Relaxed structures from a DFT study of O on Se's site in MgZn3Se4 (P-43m)

They can include metastable forms and reference structures, such as a clean host or a free molecule. Learned potentials proposed many of the starting structures, and made any amorphous part.

A periodic cell (Mg6OSe23Zn18), relaxed in DD-RSH-CAM with forces of up to 0.16 eV/Å left:
48
Lattice="-5.7376 -5.7376 5.7376 -5.7376 5.7376 5.7376 -5.7376 0 -11.4751" pbc="T T T"
Se -7.115 -1.371 -10.036
Zn -8.593 -0.061 -8.55
Se -7.127 1.466 -7.261
Se -10 -1.558 -7.111
Zn -8.58 2.881 -5.788
Mg -5.785 -0.04 -5.725
Zn -8.821 -3.106 -5.505
Mg -11.188 -5.462 -5.45
O -10.033 -4.305 -4.3
Se -12.847 -1.554 -4.264
Se -7.282 -1.546 -4.296
Se -10.021 1.479 -4.286
Se -4.307 1.451 -4.255
Zn -11.241 -3.106 -3.088
Zn -14.301 -0.059 -2.873
Zn -8.619 -0.007 -2.884
Zn -2.838 0.02 -2.822
Zn -11.521 2.881 -2.845
Se -7.273 -4.293 -1.551
Se -10.025 -1.553 -1.549
Se -4.289 -1.454 -1.458
Se -7.21 1.469 -1.473
Se -10.025 4.372 -1.547
Se -15.772 -1.366 -1.378
Se -13.009 1.466 -1.405
Mg -11.475 -0.047 -0.073
Zn -8.616 2.933 -0.054
Zn -8.618 -2.892 -0.007
Mg -5.739 0.024 0.02
Se -13.015 -1.372 1.446
Se -10.016 1.462 1.393
Se -7.197 4.311 1.447
Se -7.192 -1.489 1.457
Se -4.273 1.462 1.521
Zn -14.561 0.229 2.644
Zn -11.522 -2.817 2.849
Zn -8.604 0.011 2.842
Zn -11.475 2.86 2.85
Zn -5.723 -2.905 2.882
Zn -5.73 2.931 2.904
Se -10.008 -1.462 4.269
Se -7.19 1.469 4.27
Se -7.107 -4.317 4.371
Zn -8.591 -2.891 5.741
Mg -11.49 0.031 5.688
Mg -5.737 -0.012 5.734
Zn -8.559 2.919 5.742
Se -9.971 1.451 7.173

A periodic cell (Mg6OSe23Zn18, charge -1, net moment 1 μB), relaxed in DD-RSH-CAM with forces of up to 0.19 eV/Å left:
48
Lattice="-5.7376 -5.7376 5.7376 -5.7376 5.7376 5.7376 -5.7376 0 -11.4751" pbc="T T T"
Se -7.12 -1.379 -10.044
Zn -8.584 -0.038 -8.564
Se -7.151 1.48 -7.239
Se -9.987 -1.518 -7.142
Zn -8.583 2.883 -5.772
Mg -11.472 -0.021 -5.737
Mg -5.783 -0.04 -5.745
Zn -8.858 -3.134 -5.503
Mg -11.175 -5.445 -5.441
O -10.046 -4.306 -4.304
Se -12.881 -1.514 -4.252
Se -7.266 -1.532 -4.311
Se -10.018 1.468 -4.286
Zn -11.237 -3.127 -3.118
Zn -5.761 -2.872 -2.879
Zn -14.307 -0.036 -2.854
Zn -8.616 -0.027 -2.885
Zn -11.503 2.883 -2.85
Zn -2.84 0.019 -2.839
Se -7.252 -4.306 -1.527
Se -10.038 -1.531 -1.529
Se -4.285 -1.455 -1.46
Se -7.207 1.461 -1.475
Se -10.008 4.338 -1.52
Se -15.782 -1.379 -1.386
Se -12.979 1.484 -1.424
Mg -11.489 -0.039 -0.059
Zn -8.61 -2.882 -0.031
Mg -5.739 0.021 0.015
Zn -8.629 2.911 -0.042
Se -10.024 1.457 1.423
Se -7.192 4.297 1.449
Se -10.026 -4.294 1.458
Se -7.193 -1.481 1.459
Se -12.983 -1.408 1.463
Se -4.272 1.47 1.494
Zn -14.594 0.236 2.608
Zn -11.503 -2.84 2.835
Zn -5.724 -2.887 2.902
Zn -8.608 0.009 2.854
Zn -5.716 2.923 2.904
Se -7.124 -4.324 4.349
Se -10.008 -1.466 4.274
Se -7.19 1.469 4.277
Zn -8.57 -2.879 5.74
Mg -11.484 0.03 5.702
Zn -8.561 2.918 5.756
Se -9.988 1.463 7.187

A periodic cell (Mg6OSe23Zn18, charge -2), relaxed in DD-RSH-CAM:
48
Lattice="-5.7376 -5.7376 5.7376 -5.7376 5.7376 5.7376 -5.7376 0 -11.4751" pbc="T T T"
Se -7.132 -1.386 -10.038
Se -7.195 1.45 -7.28
Se -9.973 -1.528 -7.144
Mg -5.803 -0.124 -5.832
Zn -8.586 2.849 -5.775
Mg -11.398 -5.368 -5.519
O -10.805 -3.822 -4.663
Zn -8.872 -3.78 -4.731
Se -4.26 1.326 -4.368
Se -7.281 -1.586 -4.347
Se -10.018 1.446 -4.304
Zn -11.527 -2.962 -3.161
Zn -5.767 -2.848 -2.884
Zn -8.588 -0.072 -2.943
Zn -2.83 -0.028 -2.897
Zn -5.655 2.726 -2.902
Zn -14.319 0.105 -2.76
Zn -11.48 2.861 -2.845
Se -10.043 -1.58 -1.602
Se -9.914 4.361 -1.608
Se -4.263 -1.446 -1.461
Se -7.206 1.415 -1.483
Se -12.947 1.547 -1.371
Se -15.784 -1.327 -1.324
Zn -8.62 -2.926 -0.078
Mg -11.478 -0.052 -0.112
Zn -8.629 2.908 -0.087
Mg -5.735 0.01 0.018
Se -12.768 -1.635 1.398
Se -7.246 -1.461 1.416
Se -10.034 1.471 1.39
Se -7.156 4.242 1.439
Se -4.275 1.494 1.472
Zn -14.129 0.132 2.565
Zn -8.619 0.041 2.82
Zn -5.733 -2.775 2.907
Zn -2.935 -0.078 2.903
Zn -5.681 2.934 2.945
Se -7.219 -4.272 4.228
Se -10.012 -1.475 4.227
Se -7.191 1.473 4.267
Se -12.805 1.431 4.358
Zn -8.581 -2.85 5.713
Mg -5.712 -0.055 5.688
Mg -11.37 -0.011 5.796
Zn -8.554 2.913 5.761
Se -7.308 -1.345 7.185
Se -9.987 1.526 7.237
